Computed values

cubic titanium carbide (Fm-3m), Mn incorporated on the Ti sublattice, chemical potentials bounded by the elemental phases or spontaneous vacancy formation, competing compounds not considered by PBEsol on r²SCAN geometries (remark: not checked against measurements) -> Mn impurity formation energy in the Ti-rich limit, referenced to bulk Mn 1.41 eV, Mn impurity formation energy in the C-rich limit, referenced to bulk Mn 0.74 eV
TaN (P-6m2), interstitial F, most stable site, F next to 3 Ta and 6 N, F taken from F2 gas by PBEsol on rescaled r²SCAN geometries (remark: not checked against measurements) -> solution energy E_sol excluding zero-point energy 1.27 eV, energy of solution corrected for zero-point vibrations using r2SCAN frequencies 1.36 eV
extra aluminum atom in phosphosilicate glass with a 1:8 P-to-Si ratio, charge state +2, EF at midgap, averaged over the lowest-energy site of each cell by PBEsol on r²SCAN geometries (remark: not checked against measurements; the glass is a bond-switching model; charge or spin leaves the guest in some cells) -> solution energy with respect to elemental bulk Al 1.15 eV, solution energy relative to a free Al atom -2.66 eV
amorphous Ta50N32O18 with one added Cu atom, largest interstitial voids as initial sites, relaxed, arithmetic mean over sites by RPBE on r²SCAN geometries (remark: not checked against measurements; a learned potential made the glass; the glass settled further at some sites) -> solution energy with respect to elemental bulk Cu 1.29 eV
ZrC (Fm-3m), interstitial Ru by PBEsol on r²SCAN geometries (remark: not checked against measurements) -> Ru defect formation energy (reference: elemental bulk Ru) 7.69 eV
orthorhombic titanium disilicide (Fddd), interstitial N atom, N incorporated from NH3 with loss of H2, at its preferred site coordinated to 2 Si and 1 Ti by r²SCAN+rVV10 on rescaled r²SCAN geometries (remark: not checked against measurements) -> solution energy E_sol excluding zero-point energy 1.47 eV, energy of solution corrected for zero-point vibrations using r2SCAN frequencies 1.06 eV
amorphous Si3N4, one Kr atom, at one cell's lowest site, centred 2.24 Å from the nearest atom of the undisturbed glass, closest contact Kr to N 2.58 Å by r²SCAN+rVV10 (remark: not checked against measurements; a learned potential made the glass) -> solution energy (relative to the free gas, negative if bound) 3.59 eV, solution-energy zero-point correction ΔE_ZPE 0.03 eV
amorphous HfO2 with one added Co atom, charge state +3, EF at midgap, averaged over the lowest-energy site of each cell by DD-PBE0 on r²SCAN geometries (remark: not checked against measurements; a learned potential made the glass) -> solution energy relative to a free Co atom -2.16 eV
tetragonal tungsten disilicide (I4/mmm), Na incorporated on the W sublattice, chemical potentials bounded by the elemental phases or spontaneous vacancy formation, competing compounds not considered by RPBE on r²SCAN geometries (remark: not checked against measurements; may not be converged with the cell's size) -> Na impurity formation energy in the W-rich limit, referenced to bulk Na 4.12 eV, Na impurity formation energy in the Si-rich limit, referenced to bulk Na 3.21 eV
cubic scandium trialuminide (Pm-3m), Rh incorporated on the Sc sublattice, chemical potentials bounded by the elemental phases or spontaneous vacancy formation, competing compounds not considered by RPBE on r²SCAN geometries (remark: not checked against measurements) -> Rh impurity formation energy in the Al-rich limit, referenced to bulk Rh -1.05 eV, Rh impurity formation energy in the Sc-rich limit, referenced to bulk Rh 0.70 eV
hexagonal Ta2AlC (P63/mmc), Cu incorporated on the Ta sublattice by r2SCAN (remark: not checked against measurements) -> heat of solution of copper (references: bulk Cu and bulk Ta) 2.69 eV
amorphous Si3N4 with one added Sn atom, charge state +4, EF at midgap, averaged over the lowest-energy site of each cell by HSE06 on r²SCAN geometries (remark: not checked against measurements; a learned potential made the glass; charge or spin leaves the guest in some cells; an electronic state is unsure; the guest binds to a flaw of the glass in some cells; this method may prefer other sites) -> solution energy relative to a free Sn atom 3.25 eV
a-ZrO2, one Kr atom, lowest-energy interstitial site of one cell, centre 1.62 Å from the nearest pristine host atom, shortest contact with the host Kr···O 2.70 Å by rev-vdW-DF2 on r²SCAN+rVV10 geometries (remark: not checked against measurements; a learned potential made the glass; bonds of the glass change) -> solution energy (relative to the free gas, negative if bound) 2.51 eV
interstitial Al atom in hydrogenated amorphous carbon (a-C:H) containing 36 at.% H, charge state +1, EF at midgap, averaged over the lowest-energy site of each cell by r²SCAN+rVV10 on r²SCAN geometries (remark: not checked against measurements; the glass is a bond-switching model; the glass settled further in some cells; charge or spin leaves the guest in some cells) -> solution energy with respect to elemental bulk Al 1.95 eV, solution energy relative to a free Al atom -1.79 eV
an extra Co atom in hydrogenated amorphous silicon carbide (SiC:H) with 42% H, charge +2, Fermi level at mid-gap, mean over cells' lowest sites by HSE06 on r²SCAN geometries (remark: not checked against measurements; the glass is a bond-switching model; charge or spin leaves the guest in some cells) -> solution energy relative to a free Co atom 0.50 eV
amorphous W2N with one added Hf atom, largest interstitial voids as initial sites, relaxed, arithmetic mean over sites by PBEsol on r²SCAN geometries (remark: not checked against measurements; a learned potential made the glass) -> solution energy with respect to elemental bulk Hf -1.61 eV
organosilicate glass (SiCOH) with two methyl groups to three Si (modelled as Si27C18O45H54), one Xe atom, at one cell's lowest site, centred 2.63 Å from the nearest atom of the undisturbed glass, closest contact Xe to H 2.97 Å by r²SCAN+rVV10 (remark: not checked against measurements; the glass is a bond-switching model) -> solution energy (relative to the free gas, negative if bound) -0.07 eV, solution-energy zero-point correction ΔE_ZPE 0.01 eV
TaSi2 (P6222), Na on Ta's site by r2SCAN (remark: not checked against measurements) -> heat of solution of sodium (references: bulk Na and bulk Ta) 3.94 eV
nickel interstitial in methylated silica glass (SiCOH) with two methyls per three silicon atoms, defect charge 0, energetically preferred site of each cell, arithmetic mean over cells by PBEsol on r²SCAN geometries (remark: not checked against measurements; the glass is a bond-switching model) -> solution energy with respect to elemental bulk Ni 2.84 eV, solution energy relative to a free Ni atom -2.62 eV
SiBCN glass (H atomic fraction 8%, model stoichiometry Si28B24N54C8H10), one Kr atom, lowest-energy interstitial site of one cell, centre 2.92 Å from the nearest pristine host atom, shortest contact with the host Kr···H 2.93 Å by rev-vdW-DF2 on r²SCAN+rVV10 geometries (remark: not checked against measurements; the glass is a bond-switching model) -> solution energy (relative to the free gas, negative if bound) -0.41 eV
tetragonal titanium trialuminide (I4/mmm), Ir incorporated on the Ti sublattice, chemical potentials bounded by the elemental phases or spontaneous vacancy formation, competing compounds not considered by RPBE on r²SCAN geometries (remark: not checked against measurements) -> Ir impurity formation energy in the Ti-rich limit, referenced to bulk Ir 0.13 eV, Ir impurity formation energy in the Al-rich limit, referenced to bulk Ir -1.43 eV
Na interstitial in hydrogenated amorphous silicon nitride (a-SiN:H, 20 at.% H), charge state +1, EF at midgap, averaged over the lowest-energy site of each cell by PBEsol on r²SCAN geometries (remark: not checked against measurements; the glass is a bond-switching model; the guest binds to a flaw of the glass in some cells) -> solution energy with respect to elemental bulk Na -1.01 eV, solution energy relative to a free Na atom -2.17 eV
hydrogenated amorphous silicon carbide (SiC:H) with 42% H (modelled as Si40C44H60), one He atom, at one cell's lowest site, centred 2.37 Å from the nearest atom of the undisturbed glass, closest contact He to H 2.40 Å by rev-vdW-DF2 on r²SCAN+rVV10 geometries (remark: not checked against measurements; the glass is a bond-switching model) -> solution energy (relative to the free gas, negative if bound) -0.04 eV
cubic platinum (Fm-3m), interstitial O atom, lowest-energy site, O coordinated by 4 Pt, relative to gas-phase O2 by r2SCAN (remark: this method missed its lab check on heats of solution; run without spin, though r2SCAN would give the crystal moments) -> solution energy E_sol excluding zero-point energy 1.46 eV, zero-point-corrected energy of solution ΔE_sol 1.50 eV
amorphous In2O3 with one added Cu atom, charge state +2, EF at midgap, averaged over the lowest-energy site of each cell by DD-PBE0 on r²SCAN geometries (remark: not checked against measurements; a learned potential made the glass) -> solution energy relative to a free Cu atom -4.88 eV
an extra Ru atom in amorphous Ru46W28N26, relaxed from the largest voids, mean over sites by r2SCAN (remark: not checked against measurements; a learned potential made the glass; the glass settled further at some sites) -> solution energy with respect to elemental bulk Ru 0.85 eV
amorphous SiO2 with one added Co atom, charge state +2, EF at midgap, averaged over the lowest-energy site of each cell by DD-PBE0 on r²SCAN geometries (remark: not checked against measurements; a learned potential made the glass) -> solution energy relative to a free Co atom -1.76 eV
extra Li atom in hydrogenated amorphous silicon carbide (SiC:H) with 42% H, charge state +1, EF at midgap, averaged over the lowest-energy site of each cell by PBEsol on r²SCAN geometries (remark: not checked against measurements; the glass is a bond-switching model; the glass settled further in some cells) -> solution energy with respect to elemental bulk Li 0.01 eV, solution energy relative to a free Li atom -1.67 eV
trigonal tantalum hemicarbide (P-3m1), interstitial Mo atom by r2SCAN (remark: not checked against measurements) -> Mo defect formation energy (reference: elemental bulk Mo) 7.65 eV
amorphous SiOCN with 11% H (modelled as Si40O40N18C10H14), one triplet O2 molecule, at one cell's lowest site, centred 2.92 Å from the nearest atom of the undisturbed glass, closest contact O to H 2.56 Å by PBE0-D3(BJ) on r²SCAN+rVV10 geometries (remark: not checked against measurements; the glass is a bond-switching model; the search can miss sites where the gas takes an electron or reacts) -> solution energy (relative to the free gas, negative if bound) -0.26 eV
Si32C16O48H32 model of organosilicate glass (SiCOH) in which one bridge in four is CH2, one He atom, lowest-energy interstitial site of one cell, centre 2.57 Å from the nearest pristine host atom, shortest contact with the host He···H 2.59 Å by r²SCAN+rVV10 (remark: not checked against measurements; the glass is a bond-switching model) -> solution energy (relative to the free gas, negative if bound) -0.03 eV, solution-energy zero-point correction ΔE_ZPE 0.02 eV
hexagonal titanium diboride (P6/mmm), Si incorporated on the Ti sublattice, chemical potentials bounded by the elemental phases or spontaneous vacancy formation, competing compounds not considered by RPBE on r²SCAN geometries (remark: not checked against measurements; may not be converged with the cell's size) -> Si impurity formation energy in the Ti-rich limit, referenced to bulk Si 5.88 eV, Si impurity formation energy in the B-rich limit, referenced to bulk Si 2.77 eV